Calculated properties

Task: estimate the PBEsol result for monoclinic Mn4SnO8 (C2/m, #12) (remark: not the ground state).
Answer: largest spin moment on one atom 3.398 μB